Calculated properties

Compound; Symmetry; Case; Theory; Remark; Result
tetragonal (P42/nmc) phase of ZrO₂ doped with Sc on 6.25% of cation sites, with 1.56% of the O sites vacant for charge compensation; -; clamped to the polar phase's (111) plane at 0% biaxial strain, in its own lowest orientation, one quasi-random Zr30Sc2O63 cell; r2SCAN+rVV10; this method missed its lab check; "average clamped static dielectric constant 44.4; clamped static out-of-plane κ for a fourfold axis about 55° to the film normal 43.6; lowest principal low-frequency permittivity at constant strain, electronic plus ionic 19.4; ε2^S (static, ε1^S ≤ ε2^S ≤ ε3^S, principal values) 56.0; largest principal static dielectric constant at fixed strain 57.8"
CH₃C(O)CHC(CH₂)O(ads) → CH₂C(O)CHC(CH₂)O(ads) + H(ads) on the Ru(0001) surface; -; -; optB88-vdW//rev-vdW-DF2; the same calculation in rev-vdW-DF2 missed its lab check; activation barrier relative to the adsorbed reactant 0.25 eV
wurtzite CdSe; P63mc; interstitial Cu; r2SCAN+rVV10 with HSE06 band edges; a lower state may be missing; "most positive thermodynamically stable charge state 1 e; lowest value of q among the stable charge states 0.00 e"
Rh(CH₂CHCH₂)(CO)₂* + H* → Rh(CO)₂* + CH₃CHCH₂* on Si-terminated RhSi(011) (MnP-type, b < a < c); -; -; r2SCAN+rVV10//rev-vdW-DF2; this method puts whole depositions too far uphill; ΔE of reaction with adsorbates at infinite separation -0.39 eV
bare Al(111) following hydrogen adsorption, 10.9 × 10¹⁴ cm⁻² H added; -; removal of one surface atom as AlH(g), 0.83 nm² cell; rev-vdW-DF2//r2SCAN+rVV10; "not checked against measurements; a rebuilt layer, which a real surface needn't reach; an upper bound"; removal energy at the easiest site found, with any ligands taken from the surface 3.23 eV
diamond cubic Si; Fd3̄m; substitutional magnesium, net spin 1 μB at charge -1 and 0 μB at charge -2; HISS + one-dimensional multiphonon theory with HSE06 coupling; such values missed their lab check badly, and real capture can be far faster; direct MPE electron capture cross section at 300 K (initial charge -1) 1.7e-17 cm²
Ca-doped polar orthorhombic HfO₂ (Pca2₁) with Ca on 6.25% of cation sites and charge-compensating vacancies on 3.12% of O sites; -; (001) film at 0% biaxial strain, one quasi-random Hf30Ca2O62 cell; r2SCAN+rVV10; not checked against measurements; "average clamped static dielectric constant 20.7; out-of-plane static dielectric constant at fixed strain 21.9; tr(ε∞)/3 4.61; static dielectric tensor component ε11 at fixed strain, with 1 along the long axis a 18.7; static relative permittivity εr along the b axis at constant strain 21.4; static dielectric constant parallel to the polarization axis c at constant strain 21.9"
Rh in place of one Si atom 3.1 Å below the Si-terminated C54-TiSi2(111) surface; -; axes a < b < c; r2SCAN+rVV10 on rescaled rev-vdW-DF2 geometries; "the same calculation in rev-vdW-DF2 missed its lab check on pure metals; the clean surface is partly reconstructed"; "substitution energy of Rh for Si relative to bulk Rh and bulk Si 0.14 eV; ΔE_seg (this site minus the equivalent site at 4.4 Å depth) -0.34 eV"
vacuum-separated ZrO₂ (100) slab containing 8 cation planes and constructed from the tetragonal structure (space group P42/nmc); -; indexed on a 3.6 × 3.6 × 5.2 Å cell, with 4 H2O taken up on each face per 37 Å² cell; r2SCAN+rVV10; not checked against measurements; "surface stress fxx (x along the 5.20 Å cell edge, tensile > 0) -0.43 N/m; surface stress in the in-plane direction orthogonal to the 5.20 Å edge of the surface cell (positive values tensile) 2.28 N/m; magnitude of the surface shear stress along the 5.20 Å cell edge 0.17 N/m"
O atom loss from gaseous WOBr₂ to form WBr₂; -; -; B2GP-PLYP-D3(BJ)//ωB97X-D3(BJ); "not checked against measurements; a ground state's spin is unsure"; bond dissociation energy D_0 7.91 eV
bare W(110) versus amorphous Si3N4 with 4.3 NH2 and 4.3 NH per nm²; -; "initial uptake of tricarbonyl(cycloheptatriene)molybdenum after the inhibitor acetylacetone (enol) (100 Pa; a layer with a one-molecule gap in each cell wherever it stays), precursor at 10 Pa"; transition-state theory on rev-vdW-DF2//r2SCAN+rVV10 (no better than guessing on published processes); "this method missed its lab check on sticking probabilities; first steps on ideal surfaces, not a film's selectivity; one patch of a glass that a learned potential made; the slab has a lower form; this approach missed its lab check on selectivity; uptake on W(110) may be too high"; "base-10 logarithm of the uptake rate on W(110) relative to Si₃N₄ at 150 °C 15.4; base-10 logarithm of the uptake rate on W(110) relative to Si₃N₄ at 250 °C 13.5; base-10 logarithm of the uptake rate on W(110) relative to Si₃N₄ at 350 °C 12.2"
p(2×2) asymmetric-dimer reconstruction of clean Ge(100); -; "I atom (in H2ISi; bonded to Si, and to Ge of the surface) of reacted SiH2I2 (split into H2ISi (on Ge) and I (on Ge)), coverage 0.78 per nm²"; r2SCAN ΔSCF on r2SCAN+rVV10 geometries; "not checked against measurements; other products may be lower"; "I 3d5/2 BE shift (reference: I attached to Si in SiH₂I₂ vapor) -1.30 eV; initial-state I 3d5/2 chemical shift referenced to Si-bonded I in the free SiH₂I₂ molecule 0.94 eV; screening contribution to the I 3d5/2 binding energy shift with respect to I bound to Si in gaseous SiH₂I₂ -2.24 eV"
β-ZrSi; Cmcm; axes c < a < b; RPBE + Boltzmann transport with electron-phonon scattering; the same calculation in r2SCAN missed its lab check on Hall coefficients for a constant mean free path; "295 K ordinary Hall coeff. (low field, B along a, − for electrons, + for holes) -11.0 ×10⁻¹⁰ m³/C; 295 K ordinary Hall coeff. (low field, B along b, − for electrons, + for holes) 2.11 ×10⁻¹⁰ m³/C; 295 K low-field ordinary Hall coefficient (B along c, electrons negative, holes positive) -19.1 ×10⁻¹⁰ m³/C; direction-averaged ordinary low-field Hall coefficient RH at 295 K (negative for electrons) -9.30 ×10⁻¹⁰ m³/C; phonon-limited Hall mobility at 295 K from direction-averaged transport coefficients 68 cm2/V·s"
alpha-quartz SiO₂; -; oxygen self-interstitial complexed with hydrogen in an interstitial position, charge 0, C1 symmetry, local vibrational mode: the 2nd highest of 2, a bend or wag of H across its bond to O, in a phonon gap; HSE06 at r2SCAN's lattice; its lab check passed, but had no case like this; vibrational frequency in the harmonic approximation 993 cm-1
HI adsorbed on Al/Sc-terminated Al3Sc(111); -; -; optB88-vdW//rev-vdW-DF2; the same calculation in rev-vdW-DF2 missed its lab check on binding energies; "Gibbs free energy change on adsorption (harmonic) at 200 °C and 10 Pa 0.49 eV; Gibbs free energy change on adsorption (harmonic) at 300 °C and 10 Pa 0.70 eV; Gibbs free energy change on adsorption (harmonic) at 400 °C and 10 Pa 0.90 eV"
tetragonal CuAl₂; I4/mcm; suspended 0.43 nm diameter [100]-oriented nanowire, 6 atoms per repeat, as Al4Cu2; RPBE on rescaled r2SCAN geometries; partly reconstructed from the ideal cut; density of states at the Fermi level 0.324 states/(eV atom)